{"formula": "monoclinic Fe3As4", "sg": "C2/m", "xc": "r2SCAN+rVV10", "formation energy per atom [eV atom⁻¹]": -0.09}
{"formula": "triclinic NiNb2N4", "sg": "P1", "xc": "DFT-r2SCAN", "V/N [Å3/atom]": 11.4}